Calculated properties

L12 Fe3Pd (Pm-3m), (111) surface, 4.3 Å film | GGA-PBE | workfunction: 4.66 eV
RuO₂(110) (Pa3̄, cubic), t_film = 5.1 Å | GGA-PBE | workfunction: 4.78 eV; vs experiment: RuO2 (P42/mnm): work function = 4.9 eV
CoTi(110) (Pm3̄m, cubic), t_film = 8.3 Å | r²SCAN (remark: doubtful) | workfunction: 4.17 eV
AgCuIn₄(100) (I422, tetragonal), t_film = 10.2 Å | r²SCAN | workfunction: 4.05 eV
RuPt(112̄0) (P6̄m2, hexagonal), t_film = 9.6 Å | PBEsol+SOC | workfunction: 4.94 eV
WReS₄ (C2/m, monoclinic), nanosheet, 1 monolayer | r2SCAN+D3(BJ) | workfunction: 4.38 eV
Hf4ZrC5 (C2/m), (100) surface, 9.4 Å film | GGA-PBEsol | workfunction: 3.83 eV
In2Sn, (001) film, about 7 Å thick ({110} on the underlying tetragonal axes) | GGA-PBEsol | workfunction: 4.09 eV
WS₂, phosphorus dopant on a sulfur site in a sheet, in-plane εxx = εyy = -2%, 1/24 substitution | GGA-PBE (remark: doubtful) | workfunction: 5.72 eV
Hf₂Si, (101) slab, approximately 10 Å thick, with Ge on the outermost Si sites | DFT-LDA | workfunction: 3.78 eV